Calculated properties

Si(110), with one H on each top Si atom, then modified (added H: 1.6 per nm²), recoil ejection of SiH2 from the surface, kick along the outward normal to the group SiH2 as a whole, which has 2 Si-Si bonds to the surface and whose Si lies 1.30 Å below the highest atom, 1.25 nm² cell at 0 K, one trajectory after a recoil of 6.839 eV; r²SCAN molecular dynamics; max. SiH₂ restoring force 3.65 eV/Å; SiH₂ rise at max. force 1.14 angstrom; SiH₂ desorption angle, measured from the normal as it comes clear 22 degrees; E∥ of SiH₂ as it clears the surface 0.08 eV; rotational and vibrational kinetic energy of SiH₂ on leaving the surface 0.04 eV; lattice kinetic energy as the departing SiH₂ clears the slab 0.49 eV